With r²SCANh, we obtain for Ru2Mg2Cu3NaO12 (Pn-3) a theoretical band gap of 1.03 eV.
Calculations on Cr5Ta4B8 (I4/m) with r²SCAN (remark: the magnetic order is undecided) yield a net moment of 0.00 μB/atom.
Calculations on IrO5As (P212121) with r²SCAN+rVV10 yield a net moment of 0.00 μB/atom.
With r²SCAN+U, we obtain for CoF4 (R-3m) (remark: the magnetic order is undecided) a largest atomic moment of 2.29 μB, a magnetisation of 0.16 T and a lead of parallel spins over the best other order of -12.3 meV per magnetic atom.